With r2SCAN ΔSCF on r2SCAN+rVV10 geometries, we obtain for a surface Hf atom (bonded to 6 O, and to Br of the adsorbate; 3.1 Å below the adsorbate-free surface's top heavy atom) beside intact adsorbed HfBr4 on amorphous HfO$_{2}$ bearing 6.7 OH groups per square nanometer (surface coverage 0.84 nm⁻²) (remark: its lab check passed, but had no case like this; one small patch, and a learned potential made the glass; its calibration, in a metal, may not carry over; less sure for a transition metal in a compound) an E$_{B}$(Hf 4f7/2) (adsorbate-free surface E$_{vac}$ = 0, calibrated to one experimental line) of 21.02 eV.